Calculated properties

crystal & space group & system & lab value & theory & remark & result \\
\hline
Mg3BN3 & P4/mmm & (110) surface, 4.4 Å film & - & BLYP & doubtful: it includes the strain energy of another functional's geometry & surface formation energy 0.49 J/m² \\
Mg2Cd2Se3Te & C2 & - & - & GGA-PBEsol & - & E_f -0.81 eV per atom \\
BaZrO3 & R-3c & (11-20) surface, 5.9 Å film & bulk BaZrO3 (cubic perovskite, Pm-3m): smallest direct gap 5.3 eV (Gamma-Gamma) & HSE & - & computed lowest direct band-gap energy E_dir 4.826 eV \\
monoclinic Hf2Pd2Te7Cl & C2/m, no. 12 & closely spaced dopants & - & r²SCAN+rVV10+SOC & doubtful: it includes the strain energy of another functional's geometry & defect–defect interaction energy (negative if attractive) -0.149 eV \\
monoclinic Rh5Cu & C2/m, no. 12 & (110) face, 6.8 Å slab & - & HSE & - & density of states N(E) averaged over approximately EF ± 0.2 eV 0.852 states/eV per atom \\
orthorhombic In3Ga2P5 & Imm2, no. 44 & - & - & GGA-PBEsol & - & lowest zone-centre optic mode frequency (negative when imaginary) 58.98 1/cm \\
monoclinic VO2 & C2/m, no. 12 & - & - & GGA-PBEsol & - & magnetic moment per atom 0.33 Bohr magnetons per atom \\
orthorhombic NbTa6W2 & Immm, no. 71 & - & - & r²SCAN & - & volumetric mass density 16.26 g/cm3; average nearest-neighbour interatomic distance 2.796 angstrom; lattice parameter a 3.255 angstrom; cell parameter along the b axis 9.837 angstrom; unit-cell parameter c 9.863 angstrom; mean interatomic distance between tungsten and its 8 nearest neighbouring atoms 2.793 angstrom \\
trigonal Na6OTe2 & P-3m1, no. 164 & neutral Na interstitial, 27-atom supercell & - & r²SCAN & - & maximum atomic displacement in the host lattice 0.344 angstrom \\
monoclinic Hf4SSe6Te & Cm, no. 8 & ultrathin sheet, 1L & - & optB88-vdW & doubtful & electron affinity χ 5.09 eV \\
trigonal HfZr2Ru3 & P-3m1, no. 164 & - & - & r²SCAN+rVV10+SOC & - & density of states N(E) averaged over approximately EF ± 0.4 eV 0.275 states/eV per atom \\
ZrTe3 & - & neutral Zr-on-Te antisite (next to 4 Zr) in a sheet, 32-atom supercell & - & EV93 & doubtful & WF 4.52 eV \\